Calculated properties

CuAgCr<sub>2</sub>Ti<sub>2</sub>S<sub>8</sub> [No. 44], +1% uniaxial deformation along [100] | GGA-PBEsol | largest spin moment on one atom: 2.706 μB | energy relative to the unstrained cell: 0.492 meV/atom | uniaxial stress, positive in tension: 0.976 GPa
NiAsP<sub>3</sub> [No. 2] | GGA-PBE | largest spin moment on one atom: 0.000 μB
VTaO4 [P-4m2], on the lattice of ScTaO4 | GGA-PBE (remark: doubtful) | largest spin moment on one atom: 1.842 μB
LaCr4Al8 [I4/mmm] | GGA-PBE | largest spin moment on one atom: 1.130 μB
LiBaTiH<sub>6</sub> [No. 216] | HSE | largest spin moment on one atom: 0.788 μB
Na<sub>4</sub>Fe<sub>3</sub>NiO<sub>8</sub> [No. 166] | PBE+U | largest spin moment on one atom: 4.240 μB
CePb2TaO6 [R3, No. 146] | HSEsol | largest spin moment on one atom: 0.972 μB
Ba<sub>2</sub>La<sub>3</sub>Ni<sub>3</sub>Si<sub>4</sub> [No. 189] | GGA-PBE | largest spin moment on one atom: 0.000 μB
CuAlCr2Te6 [R3] | HSE | largest spin moment on one atom: 3.259 μB
NiP<sub>2</sub>SnSe<sub>6</sub> [No. 5] | vdW-DF-C09 | largest spin moment on one atom: 1.054 μB
FeAlP2S6, 2D sheet | GGA-PBEsol | largest spin moment on one atom: 2.656 μB
Ca<sub>2</sub>VSeO<sub>6</sub> [No. 87] | r²SCAN | largest spin moment on one atom: 0.930 μB
MoVTe<sub>4</sub> [No. 187], under biaxial strain of -1.5% in the (0001) plane | rev-vdW-DF2 | largest spin moment on one atom: 0.829 μB | energy relative to the unstrained cell: 4.683 meV/atom | mean in-plane stress, positive in tension: -1.985 GPa
Li<sub>2</sub>AgVF<sub>6</sub> [No. 14] | PBE+U | largest spin moment on one atom: 1.900 μB
KAlVO4 [Cm] | PBE+U | largest spin moment on one atom: 0.950 μB
ScV<sub>3</sub>ZnO<sub>8</sub> [No. 9] | r²SCAN | largest spin moment on one atom: 1.700 μB
spinel CoGa<sub>2</sub>O<sub>4</sub> | r²SCAN | largest spin moment on one atom: 2.660 μB
O3-NaCrO2 [R-3m] | DFT-LDA (remark: not the ground state) | largest spin moment on one atom: 3.002 μB
rutile MnF<sub>2</sub> [No. 136] | LDA (VWN) (remark: not the ground state) | largest spin moment on one atom: 4.473 μB; vs measured: ordered moment = 5 μB (rutile, for Mn)
CdMnO<sub>2</sub> [No. 166], under biaxial strain of -2.4% in the (0001) plane | r²SCAN | largest spin moment on one atom: 4.491 μB
Cd<sub>2</sub>MnO<sub>4</sub> [No. 69], at the lattice parameters of Pb<sub>2</sub>MnO<sub>4</sub> | GGA-PBE | largest spin moment on one atom: 2.730 μB
BaNiGe [No. 62] | GGA-PBE | largest spin moment on one atom: 0.000 μB
TiRe<sub>12</sub>Mn<sub>4</sub>Ru<sub>12</sub> [No. 217] | GGA-PBE | largest spin moment on one atom: 3.450 μB
MnS [No. 166] | DFT-LDA | largest spin moment on one atom: 4.370 μB; vs measured: MnS (α, Fm-3m): ordered moment = 5 μB (for Mn, 4.2 K)